Simulation summary

We ran r2SCAN on Ba2ZnSi (space group P21/m) and found that its mean net atomic charge of Ba from Bader analysis is 1.12 e, its mean net atomic charge of Zn from Bader analysis is -0.70 e and its mean net atomic charge of Si from Bader analysis is -1.54 e.
When monoclinic LiTeF<sub>5</sub> (space group Cc, No. 9) is calculated with r2SCAN, the mean atomic volume is 15 Å^3/atom.
When trigonal PbRuTeO<sub>6</sub> (space group P312, No. 149) is calculated with r2SCAN, the modulus of the Ru atomic spin moment with SO coupling is 1.12 μ_B.
We ran r²SCAN+rVV10 on triclinic C<sub>14</sub>H<sub>24</sub>Ag<sub>2</sub>F<sub>4</sub>O<sub>4</sub>S<sub>4</sub> (space group P-1, No. 2) and found that its B/G ratio is 2.53, its speed of longitudinal sound waves is 3.41 km/s, its transverse sound velocity is 1.73 km/s, its mean sound velocity v<sub>m</sub> is 1.94 km/s, its θ<sub>D</sub> is 269 K and its minimum lattice thermal conductivity κ<sub>min</sub> is 0.82 W/m-K.
We ran r2SCAN on Ta3Mo (space group P21/m) and found that its NN Ta–Mo separation is 2.70 angstrom.
When trigonal Ca<sub>2</sub>AgAu<sub>6</sub> intermetallic (space group P-3m1, No. 164) is calculated with r2SCAN, the ρλ figure of merit along the worst transport axis is 19.3 ×10⁻¹⁶ Ω m².
When Nb3SI3Br3Cl (space group P3m1) is calculated with r²SCAN+rVV10, the ab-plane hole mass is 5.8 m₀ and the m<sub>h</sub>* along c is 10 m₀.
When BaLaCo4As4 (space group P4/mmm) is calculated with r2SCAN, the electric field gradient (EFG) V<sub>zz</sub> at barium nuclei is -7.52 ×10²¹ V/m², the barium electric field gradient (EFG) asymmetry parameter is 0.00, the magnitude of C<sub>Q</sub>(Ba) is 42.9 MHz, the maximum barium nuclear quadrupole resonance (NQR) frequency is 21.5 MHz, the electric field gradient (EFG) V<sub>zz</sub> at lanthanum nuclei is -2.18 ×10²¹ V/m² and the lanthanum electric field gradient (EFG) asymmetry parameter is 0.00.
When KCdPu2Br8 (space group P2/m) is calculated with HSE06, the calculated lowest direct bandgap is 0.10 eV.
We ran r2SCAN on Ti2NiZn (space group P4mm) and found that its compression modulus is 141 GPa.
We ran r2SCAN on trigonal copper americium selenide CuAmSe<sub>2</sub> (space group P3m1, No. 156) and found that its avg. Bader vol. (Cu) is 15.2 Å^3, its avg. Bader vol. (Am) is 20.9 Å^3 and its avg. Bader vol. (Se) is 29.9 Å^3.
When cubic TiCoIrSn intermetallic (space group F-43m, No. 216) is calculated with r2SCAN, the modulus of rigidity is 71.8 GPa, the E-modulus is 192 GPa, the Poisson's ratio (μ) is 0.34, the crystallographic density D<sub>x</sub> is 11.4 g/cc, the bulk modulus of elasticity is 196 GPa and the universal anisotropy is 1.4.